Relaxed structures from a DFT study of the aqueous cleavage of the Sn-O bond of Sn(OH)2F-OSn(OH)3 (a cluster model of SnO2) by H3PO4; 3 further explicit waters

They can include metastable forms and fragments. Learned potentials proposed many of the starting structures.

The reactants' complex (1 F, 14 H, 13 O, 1 P and 2 Sn atoms, singlet), relaxed in B3LYP-D4 in a continuum of water:
31
pbc="F F F"
O 1.645 1.075 1.951
Sn 0.876 -0.738 1.803
O 1.544 -2.262 2.88
O -0.835 -0.419 2.887
O -0.321 -1.173 0.179
Sn -2.125 -0.356 -0.671
O -2.922 -2.18 -0.923
O -1.314 1.575 -0.221
F -3.825 0.551 -1.181
O 0.884 1.224 -2.976
P 1.898 1.425 -1.783
O 1.158 1.959 -0.57
O 2.898 2.537 -2.351
O 2.749 0.207 -1.549
O -2.827 -0.21 1.368
O 2.409 -1.373 0.383
O -1.241 -0.111 -2.477
H 1.588 1.489 1.052
H 0.997 -2.373 3.675
H -0.739 0.344 3.482
H -2.355 -2.86 -0.527
H -1.541 1.943 0.65
H 0.044 0.682 -2.752
H -0.297 1.719 -0.368
H 2.484 3.401 -2.515
H -3.503 -0.876 1.583
H -2.064 -0.295 2.072
H 2.57 -0.715 -0.402
H 3.271 -1.567 0.789
H 0.161 -1.693 -0.489
H -1.268 -0.929 -2.999

The products' complex (1 F, 14 H, 13 O, 1 P and 2 Sn atoms, singlet), relaxed in B3LYP-D4 in a continuum of water:
31
pbc="F F F"
O 3.355 -1.724 -2.074
Sn 1.646 -1.208 -1.178
O 0.215 -2.237 -2.246
O 1.453 -2.405 0.406
O 1.223 0.586 -2.043
Sn -0.5 1.557 1.235
O 1.272 0.947 2.001
O -2.228 2.09 0.315
F -0.441 3.254 2.283
O -2.638 -1.304 1.382
P -2.018 -1.038 0.043
O -2.953 -0.142 -0.877
O -1.784 -2.349 -0.756
O -0.664 -0.27 0.168
O -1.558 0.535 2.861
O 2.805 -0.006 0.212
O 0.582 2.381 -0.411
H 3.193 -2.336 -2.81
H 0.019 -1.831 -3.107
H 0.617 -2.897 0.361
H 1.156 0.329 2.741
H -2.834 2.561 0.909
H 0.866 1.66 -1.116
H -2.888 0.806 -0.55
H -0.998 -2.326 -1.452
H -2.082 -0.232 2.449
H -2.193 1.09 3.349
H 2.222 0.383 0.971
H 3.267 0.746 -0.197
H 0.507 0.504 -2.696
H 1.382 2.88 -0.172

An intermediate (1 F, 14 H, 13 O, 1 P and 2 Sn atoms, singlet), relaxed in B3LYP-D4 in a continuum of water:
31
pbc="F F F"
O -2.444 -2.313 1.136
Sn -0.691 -1.359 1.385
O 1.134 -0.398 1.445
O -0.261 -2.255 3.13
O -1.005 -0.25 -0.401
Sn -0.64 1.75 -1.007
O -2.046 2.127 0.432
O -0.151 3.627 -1.522
F -1.92 1.449 -2.514
O 0.925 0.91 -2.131
P 1.724 -0.401 -2.039
O 2.599 -0.391 -0.726
O 2.794 -0.374 -3.21
O 0.924 -1.659 -2.164
O 0.338 -2.839 0.106
O -1.663 0.384 2.283
O 0.833 2.005 0.601
H -2.916 -1.974 0.359
H 1.623 -0.581 2.264
H -1.001 -2.807 3.429
H -2.032 3.055 0.715
H -0.571 3.874 -2.361
H 1.691 2.334 0.281
H 2.068 -0.455 0.134
H 3.293 0.457 -3.302
H -0.183 -3.645 -0.053
H 0.595 -2.472 -0.802
H -1.182 0.772 3.033
H -1.847 1.146 1.613
H -1.006 -0.837 -1.177
H 1.019 1.118 1.062

An intermediate (1 F, 14 H, 13 O, 1 P and 2 Sn atoms, singlet), relaxed in B3LYP-D4 in a continuum of water:
31
pbc="F F F"
O -0.238 1.003 -2.869
Sn -0.061 -1.058 -2.214
O 0.024 -2.77 -0.89
O -1.326 -1.832 -3.555
O 1.167 -0.172 -0.773
Sn 0.891 1.347 0.723
O 2.756 2.05 0.573
O -0.171 2.351 -0.69
F 0.488 2.643 2.215
O -0.23 -2.257 1.623
P -0.12 -0.86 2.149
O 1.308 -0.225 2.121
O -0.687 -0.829 3.615
O -0.883 0.216 1.276
O 1.596 -1.486 -3.248
O -0.533 1.613 4.519
O -1.805 -0.571 -0.976
H -0.243 1.644 -2.06
H -0.603 -3.482 -1.107
H -2.241 -1.832 -3.23
H 3.203 1.673 -0.202
H 0.101 3.281 -0.762
H -0.081 -2.566 0.113
H 1.923 -0.745 -0.56
H -0.636 0.095 4.038
H -1.029 1.193 -3.403
H 1.391 -2.066 -3.999
H 0.115 1.718 5.232
H -0.139 2.068 3.74
H -2.378 0.117 -1.359
H -1.556 -0.261 -0.041

A reactant or product on its own (1 F, 4 H, 6 O, 1 P and 1 Sn atoms, singlet), relaxed in B3LYP-D4 in a continuum of water:
13
pbc="F F F"
O -1.076 -1.552 0.781
P -0.267 -0.493 1.424
O -1.03 0.43 2.458
O 0.868 -1.126 2.314
O 0.408 0.483 0.401
Sn 0.418 0.312 -1.595
O 0.219 2.147 -2.232
O -0.846 -1.116 -2.042
F 2.225 -0.284 -2.031
H -1.748 0.975 2.088
H 1.453 -0.501 2.779
H 0.488 2.238 -3.164
H -1.114 -1.511 -1.18
